ZrO₂:(Al,Nb) in the polar Pca2₁ phase, on 12.5% and 12.5% of cation sites respectively, fully relaxed, single Zr₂₄Al₄Nb₄O₆₄ SQS; DFT (PBEsol); direction-averaged clamped-strain static permittivity: 28.3; low-frequency dielectric constant along [100], the long axis, at constant strain: 21.3; low-frequency dielectric constant along [010], clamped cell: 31.0; low-frequency dielectric constant along [001], the polar axis, at constant strain: 32.7
Rh interstitial in a-TiB₂, initially placed in the largest voids and relaxed, averaged over sites; RPBE on r2SCAN geometries (remark: the same calculation in r2SCAN missed its lab check; a learned potential made the glass; the glass settled further at some sites; single hops understate the barrier to diffusion); energy barrier of the most facile single hop: 1.93 eV; solution energy at the transition state of the lowest-barrier hop (bulk Rh reference): 0.90 eV
NaPt₃B (space group P6/mmm), DFT-r2SCAN optimised crystal structure; LAK; specific Sharvin conductance, (0001) plane: 0.533 ×10¹⁵ S/m²; specific Sharvin conductance, (101̄0) plane: 0.509 ×10¹⁵ S/m²; specific Sharvin conductance, (112̄0) plane: 0.532 ×10¹⁵ S/m²; specific Sharvin conductance, (101̄1) plane: 0.580 ×10¹⁵ S/m²
isolated neutral Na–Ar atom pair, most stable electronic state found, E = 0 for the dissociated atoms; scalar-relativistic LDA (remark: not checked against measurements); interaction energy at a separation of 1.5 Å: 9.582 eV; interaction energy at a separation of 1.6 Å: 6.458 eV; interaction energy at a separation of 1.8 Å: 2.887 eV; interaction energy at a separation of 2 Å: 1.280 eV; interaction energy at a separation of 2.2 Å: 0.570 eV; interaction energy at a separation of 2.4 Å: 0.257 eV